Computed values

[the learned potential PET-MAD, at its own relaxed structure and not DFT's] CuAlF5 (P2/m, #10): energy above rivals in a learned potential, at its own relaxed structures = 30 meV per atom
[PBE0] RbAg2LuF6 (R3, #146): formation energy = -2.69 eV per atom
[DFT (r2SCAN)] Rh3Sn (I4/mmm), no spin: bulk modulus = 224 GPa
[r2SCAN+rVV10] Rb8Pd3Sb8 (C2/m), no spin: volume = 36.3 Å³ per atom